Simulation summary

Within LDA, antimony substituting for germanium (site 2 of 3) in monoclinic ordered Ge1.5Si1.5N4 (Pm) (1 in 6) is found to have a calculated widest band gap in the vicinity of the Fermi level of 1.459 eV and a calculated energy gap between occupied and unoccupied states of 0.000 eV. monoclinic ordered Hf0.75Zr0.25O2 (P2/m) was studied in PBEsol, where its calculated widest band gap in the vicinity of the Fermi level equals 3.734 eV and its calculated energy gap between occupied and unoccupied states equals 3.734 eV. Within PBEsol, neutral germanium on the silicon site in monoclinic Ge2N4Si (Cc) (28-atom cell) is found to have a calculated widest band gap in the vicinity of the Fermi level of 2.536 eV and a calculated energy gap between occupied and unoccupied states of 2.536 eV. Within LDA, the neutral hydrogen interstitial in trigonal AlBN2 (P3m1) (under -1% of biaxial strain in the (0001) plane, 36-atom cell) is found to have a calculated widest band gap in the vicinity of the Fermi level of 2.117 eV and a calculated energy gap between occupied and unoccupied states of 0.138 eV. Experimentally, undoped BaO3Ti (P4mm) has a band gap of 3.3 eV. A neutral barium vacancy defect in tetragonal BaO3Ti (P4mm) (30-atom cell) was studied in PBE, where its calculated widest band gap in the vicinity of the Fermi level equals 2.030 eV and its calculated energy gap between occupied and unoccupied states equals 0.000 eV. Within HSE03, a neutral In-on-Ga antisite (site 2 of 4) in In3Ga4AlP8 (Pm) (32-atom cell) is found to have a calculated widest band gap in the vicinity of the Fermi level of 1.744 eV and a calculated energy gap between occupied and unoccupied states of 1.744 eV. Within LDA, a neutral As-on-Sb antisite in GaBAsSb (R3m) (28-atom cell) is found to have a calculated widest band gap in the vicinity of the Fermi level of 0.675 eV and a calculated energy gap between occupied and unoccupied states of 0.675 eV. In the lab, InN (F-43m) shows a band gap of 0.61 eV (zincblende, direct). Within HSE06, InN (F-43m) is found to have a calculated widest band gap in the vicinity of the Fermi level of 0.488 eV and a calculated energy gap between occupied and unoccupied states of 0.488 eV.